Simulation summary

Q: What does DFT-HSE06 give for Nb on C's site in C (Fd-3m) (charge 0, spin 1/2, about D2d symmetry, nucleus: Nb with 12 C at 1.89 to 2.59 Å, part of the defect and with the most spin) (remark: transition-metal guests' couplings missed their lab check; much of the isotropic part may be the PAW potential's error; the PAW potential put a test molecule's isotropic part far off; the orbital term is left out, and may be large)?
A: The isotropic hyperfine parameter a(⁹³Nb) is -102 MHz.

Task: estimate the B2GP-PLYP-D3(BJ)//ωB97X-D3(BJ) result for the gas-phase channel e⁻ + Fe(CO)₃·C5H5N → Fe(CO)₃ + C5H5N•⁺ + 2 e⁻ (py: pyridine) (remark: not checked against measurements; spin-contaminated).
Answer: 0 K thermochemical limit for the reaction 10.15 eV

Task: estimate the r2SCAN+rVV10 result for the reaction SiH4(g) → SiH3* + H* (dissociative adsorption; SiH3 goes to the P atom and H to the In atom) at two top atoms that face each other across a trough (bare In and bare P) on bare (110) face of InP (in-plane supercell area of 1.47 nm²).
Answer: change in outward dipole moment per cell from the initial surface to the transition state 0.04 e Å and dipole change Δp along the outward normal, adsorbed products vs. surface before the step 0.04 e Å

Q: What does DFT-HSE06 give for interstitial H near the HfO₂/Si(001) interface (0.5 Å into the Si from interface 2, the lower (001) face of Si against HfO2, bonded to 1 O at charge +1, bonded to 2 Hf at charge -1) (remark: one site in one model; its depth differs with its charge; this method missed its lab check; includes rebonding)?
A: The offset ΔQ of the potential energy minima in the configuration coordinate diagram, +1/-1 is 24.8 amu^½ Å.

Q: What does HSE06 on r2SCAN geometries give for an O atom (bonded to 1 In and 3 Zn; 2.56 Å from the defect) at an O vacancy with one H 3.9 Å away (charge -1; as H on metal; the missing O was bonded to 1 In and 3 Zn; the metals nearest to the vacant site are In at 1.7 Å, Zn at 1.8 Å, In at 2.4 Å, In at 2.5 Å and Zn at 3.2 Å) in indium zinc oxide (amorphous, 1 In per 2 Zn) (remark: such values missed their lab check; a learned potential made the glass; it may ionize in a larger cell; metals trap two of the electrons, and in HSE06 such forms are almost never as stable as charge +1; includes a lasting rearrangement of the glass)?
A: The oxygen-17 quadrupolar coupling C_Q is -1.17 MHz.

Task: estimate the DFT-PBEsol result for diffusion of the Al self-interstitial along the coincidence interface of NiAl(110) with N-terminated wurtzite AlN(000-1) (8:11 coincidence cell, rotation angle 12.4°, AlN strained by 3.7% and -2.7%) (remark: the same calculation in r2SCAN missed its lab check; an idealized interface; the defect's lowest form includes an antisite, and might come apart; a path might leave an antisite behind; may depend on the cell's width).
Answer: activation energy for migration along [001] 2.48 eV, lowest-direction migration energy relative to bulk 1.42 eV and migration barrier in the easiest direction minus the bulk's, plus the segregation energy -3.77 eV

Q: What does r2SCAN ΔSCF give for F_O-V_Hf in hafnium orthosilicate (I4₁/amd) (charge -3, atom: O with 1 Si at 1.58 Å and 1 Hf at 2.05 Å, 2.2 Å from the defect) (remark: such values missed their lab check)?
A: The O 1s core-level shift relative to the perfect crystal is -2.19 eV, the O 1s BE shift due to initial-state effects, relative to the perfect lattice is -2.22 eV and the final-state relaxation contribution to the O 1s BE shift from the perfect-lattice value is 0.03 eV.

Task: estimate the DFT-r2SCAN result for an additional atom of germanium in tantalum diboride (P6/mmm) (on a B site, having kicked out the B atom).
Answer: atomic magnetic moment of germanium 0 μB, V_rel 23.5 Å^3 and shortest germanium-boron distance 1.97 Å

Task: estimate the HSE06 on r2SCAN geometries result for an extra Y atom in organosilicate glass (SiCOH) with one methyl group to each Si (charge +2, Fermi level at mid-gap, mean over cells' lowest sites) (remark: not checked against measurements; the glass is a bond-switching model).
Answer: E_sol (ref. free Y atom) -2.99 eV

Task: estimate the r2SCAN+rVV10 result for scandium and vanadium co-doped o-HfO₂ (Pbcn), dopant contents 3.12% Sc and 3.12% V of cation sites (fully relaxed Hf₃₀ScVO₆₄ supercell, one special quasi-random structure) (remark: not checked against measurements).
Answer: energy relative to the polar orthorhombic Pca2_1 phase 48.0 meV per formula unit

Task: estimate the HSE06 ΔSCF on r2SCAN+rVV10 geometries result for an N atom (in C6H18N3Ti; bonded to 2 C and Ti, and to Y of the surface; one of 2 alike) of the adsorbed product of the step O-H* + Ti(NMe2)4 → O-Ti(NMe2)3* + HNMe2 on bixbyite-phase Y₂O₃(111) after hydroxylation, with 3.1 OH/nm² in bridging positions (adsorption density 0.52 nm⁻²) (remark: not checked against measurements; the product may have lower forms).
Answer: N 1s BE shift (ref. N bonded to 2 C and Ti in TDMAT gas) -0.58 eV

Q: What does DFT-r2SCAN give for ZrO₂:(Ca,Nb) in the polar Pca2₁ phase, on 6.25% and 12.5% of cation sites respectively (at zero stress, single quasirandom Zr₂₆Nb₄Ca₂O₆₄ supercell without domain walls, tensor axes: 1 long axis, 3 along P (P = 0 in fluorite)) (remark: not checked against measurements)?
A: The e33 is -1.37 C/m2, the e31 is -2.33 C/m2, the e32 is -2.01 C/m2, the e15 is -0.24 C/m2 and the e24 is 1.08 C/m2.

Task: estimate the LAK on r2SCAN geometries result for an In atom (bonded to 5 O; to 6 O without the defect; 3.23 Å from the defect) at an O vacancy holding two H (charge 0; as two H on metals; the missing O was bonded to 2 Ga; nearest metals Ga at 1.7 Å, Ga at 1.9 Å, Ga at 2.6 Å, In at 3.4 Å and In at 3.5 Å) in indium gallium oxide (amorphous, 1 In per 2 Ga) (remark: such values missed their lab check, which had only other elements; a learned potential made the glass; includes a lasting rearrangement of the glass).
Answer: ¹¹⁵In quadrupolar coupling constant C_Q 276 MHz

Task: estimate the DFT-r2SCAN result for vacancy-mediated migration of Mg in osmium (P6₃/mmc) (substituting for Os, as a complex with a vacant Os site).
Answer: Bader charge of Mg in the lowest-energy configuration 1.61 e, Mg magnetic moment in the lowest-energy configuration 0 μB, relaxation volume in the lowest-energy state -2.1 Å^3 and minimum Mg-Os distance in the ground state 2.67 Å

Task: estimate the PBEsol on HSE06 geometries result for vanadium at an interstitial site in zinc-blende SiGe (an ordered alloy, charge +1, spin 2, about Td symmetry, nucleus: Si with 4 Ge at 2.40 Å, 4.62 Å from the atom with the most spin, mean of 12 alike) (remark: the ground state is unsure; not a gapped ground state in this method; the isotropic part lacks core polarization).
Answer: isotropic hyperfine interaction with the ²⁹Si nucleus -3.19 MHz and b(²⁹Si) (A∥ = a + 2b) -0.07 MHz

Q: What does DFT-r2SCAN give for a Ga atom (bonded to 4 O; 3.91 Å from the defect) at interstitial H (charge -1; as H on metal; nearest metals Ga at 1.7 Å, Zn at 1.8 Å, Ga at 2.8 Å, Ga at 3.0 Å and Ga at 3.1 Å) in amorphous In-Ga-Zn oxide (In:Ga:Zn = 1:4:1) (remark: such values missed their lab check; a learned potential made the glass; usually not the lowest form at this charge; the sign means little, as η is near 1)?
A: The nuclear quadrupole coupling constant C_Q of ⁷¹Ga is -8.9 MHz and the asymmetry parameter η of the electric field gradient tensor is 0.90.

Q: What does LAK on r2SCAN geometries give for a Ga atom (bonded to 4 O; 3.28 Å from the defect) at interstitial H (charge -1; as H on metal; nearest metals Zn at 1.7 Å, Zn at 1.7 Å, Zn at 3.2 Å, Ga at 3.3 Å and Ga at 3.3 Å) in gallium zinc oxide (amorphous, 1 Ga per 1 Zn) (remark: such values missed their lab check; a learned potential made the glass; usually not the lowest form at this charge)?
A: The nuclear quadrupole coupling constant C_Q of ⁷¹Ga is -22.3 MHz.

Q: What does BEEF-vdW on rescaled rev-vdW-DF2 geometries give for palladium replacing one molybdenum atom 4.6 Å beneath the silicon-terminated (101̄1) face of hexagonal MoSi₂ (remark: the same calculation in rev-vdW-DF2 missed its lab check on pure metals)?
A: The substitution energy of Pd for Mo relative to bulk Pd and bulk Mo is 1.52 eV.

Task: estimate the TASK on r2SCAN+rVV10 geometries result for a shorted capacitor of polar (Pca21) ZrO2 (111) between Ru(0001) electrodes (6 cation planes thick, hcp Ru strained to fit the film, abrupt single-domain model, polarization counted from cubic fluorite, with 1/2 O added and 1/2 H added for each outermost cation at its top interface, polarized away from the top interface) (remark: not checked against measurements).
Answer: electric field in the film perpendicular to the interfaces (positive in the polarisation direction) -0.8 MV/cm

Q: What does ωB97M-V/SMD//B3LYP-D4 with no outer waters give for [HfCl₃(H₂O)₄]⁺ dissolved in water (pentagonal-bipyramidal geometry, singlet state)?
A: The energy of the highest occupied molecular orbital is -10.616 eV, the lowest virtual orbital energy εL (possibly a diffuse state) is 0.376 eV, the solvation free energy (continuum model) is -393.2 kJ/mol and the μ (center-of-mass origin) is 11.66 D.

Task: estimate the PBEsol at r2SCAN's lattice result for O on C's site next to O on C's site in 3C-SiC (F-43m) (3C polytype, charge +2, Cs symmetry).
Answer: ⟨d(O–Si)⟩ (3 neighbors, defect O with the smaller minimum O–Si distance) 1.814 Å and mean O–Si distance over 3 neighbors of the defect O with the longer nearest-Si distance 1.868 Å

Q: What does DFT (LDA) give for α-In₂Se₃-prototype monolayer GaInSe₂Te (top to bottom Se-In-Te-Ga-Se) (reversed form, fourfold metal above, in the cell of the polar form with fourfold metal below) (remark: not checked against measurements)?
A: The E_VBM − E_vac (top side) is -4.717 eV and the conduction band edge with respect to the vacuum level above the slab is -4.579 eV.

Q: What does RPBE//r2SCAN+rVV10 give for the reaction O-AlMe2* + H2O → O-AlMe(OH)* + CH4 (co-reactant's ligand exchange; following O-H* + AlMe3 → O-AlMe2* + CH4; the grafted Al is bonded to one O and one OH of the surface) on hydroxylated h-La₂O₃(0001) with 10.0 OH/nm² (A = 1.20 nm² per surface cell) (remark: not checked against measurements)?
A: The adsorption energy before reaction, E(adsorbed) − E(separated) is -0.38 eV, the net reaction energy including product desorption, from separated reactants to separated products is -1.59 eV, the E_rxn at the most stable site found (separated products vs. separated reactants) is -1.84 eV, the reaction energy ΔE, separated reactants → adsorbed products (before desorption) is -1.49 eV and the energy needed to release the adsorbed product into the gas phase is -0.10 eV.

Q: What does r2SCAN+rVV10//rev-vdW-DF2 give for the surface reaction SiH₂Br₂(a) → SiH₂Br(a) + Br(a) on the Si termination of HfSi(210) (unit cell axes b < c < a) (remark: not checked against measurements)?
A: The energy change of the surface reaction, each species adsorbed on its own is -0.51 eV.

Task: estimate the r2SCAN+rVV10 on rev-vdW-DF2 geometries result for an ordered monolayer of the sulfonic acid C6H6O3S (R-SO3H → RSO3* + H*, R = phenyl, H* on a surface anion) on bare AlN(10-10) (4.32 molecules per nm², 2 per cell) (remark: not checked against measurements).
Answer: grafting energy per molecule from the vapour onto the ungrafted surface (favourable when negative) -4.91 eV

Task: estimate the PBE0-D3(BJ)//ωB97X-D3(BJ) result for the gas-phase protolysis ScCp2Cl + HCOOH → Sc(HCOO)CpCl + CpH (remark: the same calculation in ωB97M-V missed its lab check on transition metals' reaction enthalpies).
Answer: 298 K reaction enthalpy -34.4 kJ/mol

Q: What does r2SCAN+rVV10 give for anatase TiO2 with 1 In for Ti and 1 F for O in 16 formula units (lowest arrangement found, stress-free, space group Pmm2) (remark: not checked against measurements)?
A: The average Ti bond length is 1.942 Å, the effective coordination number of Ti is 5.9, the average In bond length is 2.121 Å and the effective coordination number of In is 5.8.

Task: estimate the RPBE//r2SCAN+rVV10 result for the ligand transfer F* + Hacac → acac* + HF, which hands acac to a top Si atom (originally bonded to 3 N and 1 F) on β-Si₃N₄(0001) with F and NH coverages of 6.0 and 6.0 nm⁻², respectively (surface area of 1.50 nm² per cell) (remark: not checked against measurements).
Answer: E_ads of the reactant prior to reaction (more negative = stronger binding) 0.19 eV, reaction energy ΔE = E(separated products) − E(separated reactants) 1.38 eV, reaction energy before product desorption, relative to the separated reactants 1.42 eV and energy of the desorbed gaseous product relative to its adsorbed state -0.04 eV

Task: estimate the r2SCAN+rVV10 result for one Kr atom in amorphous GeSe2 (at one cell's bottleneck, centred 2.32 Å from the nearest atom of the undisturbed glass, closest contact Kr to Se 3.37 Å) (remark: a learned potential made the glass).
Answer: distance covered in the barrier-crossing hop 7.0 Å, maximum displacement of any glass atom between the initial and final states of the hop 0.6 Å, energy barrier for that single jump from its higher-energy side at coarser settings 0.86 eV and energy barrier for that single jump from its lower-energy side at coarser settings 1.05 eV

Task: estimate the r2SCAN+rVV10 result for the reaction S(g) → S(surface) on bare Nb(110) following sulfur adsorption, 9.8 × 10¹⁴ cm⁻² S added (surface area of 0.92 nm² per cell) (remark: this method missed its lab check; a rebuilt layer, which a real surface needn't reach).
Answer: coverage-averaged reaction energy, 0 → this coverage -6.16 eV

Task: estimate the DFT-HSE06 result for N_O-V_Ga in β-gallia (C2/m) (Ga site: 4-fold O coordination, mean distance 1.84 Å, O site: 3-fold Ga coordination, mean distance 1.87 Å, net moment 2 μB (q = 0) and 1 μB (q = -1)) (remark: one charge is never the lowest (negative U)).
Answer: (0/−) CTL above the VBM 2.92 eV and (0/−) CTL below the CBM 1.29 eV

Q: What does DD-PBE0 on HSE06 geometries give for Ti_Hf-Hᵢ in HZO (Pc) (polar orthorhombic phase, Hf and Zr in alternate (001) planes, charge -2, spin 1/2, about C1 symmetry, nucleus: O with 1 Ti at 2.05 Å, 2 Zr at 2.06 to 2.09 Å and 1 H at 2.32 Å, 2.05 Å from the atom with the most spin)?
A: The ¹⁷O Fermi contact term is 3.23 MHz, the anisotropic part b of the ¹⁷O hyperfine interaction (A∥ = a_iso + 2b) is -0.93 MHz, the eQV_zz/h at the ¹⁷O nucleus is 1.31 MHz and the integrated spin magnetization in the atom's Voronoi volume is -0.003 electrons.